Calculated properties

Compound  System  Functional  Remark  Result
thermal HfSi ALD on Si-terminated HfSi(210) (b < c < a) using a HfI4/SiH3N(CH3)2 pulse sequence  doses: 10 Pa for 2 s then 100 Pa for 10 s, with 5 s purges  a mean-field microkinetic model on RPBE//rev-vdW-DF2 (worse than guessing on published processes)  this model missed its lab check; some by-products' volatility is assumed; saturation is unsure, as dense layers rebuild the surface; no growth of HfSi; that may be false, as this functional puts deposition too far uphill  net Hf atom uptake per ALD cycle at 100 °C 0.00 atoms/nm²; net Si atom uptake per ALD cycle at 100 °C 0.00 atoms/nm²; net Hf atom uptake per ALD cycle at 200 °C 0.00 atoms/nm²; net Si atom uptake per ALD cycle at 200 °C 0.00 atoms/nm²; net Hf atom uptake per ALD cycle at 300 °C 0.00 atoms/nm²; net Si atom uptake per ALD cycle at 300 °C 0.00 atoms/nm²
thermal ALD of HfN on Hf/N-terminated HfN(100) from Hf(N(CH3)2)3Cp, then (CH3)3CNH2  doses: 10 Pa for 2 s then 100 Pa for 10 s, with 5 s purges  a mean-field microkinetic model on RPBE//rev-vdW-DF2 (worse than guessing on published processes)  this model missed its lab check; the model lacks some of a nitride's states, so a lack of growth may be false; growth from the precursor alone may be false; the model has no sink for the precursor's carbon, so any that stays limits growth; no growth of HfN; that may be false, as this functional puts deposition too far uphill  net Hf atom uptake per ALD cycle at 400 °C 0.00 atoms/nm²; net N atom uptake per ALD cycle at 400 °C 0.00 atoms/nm²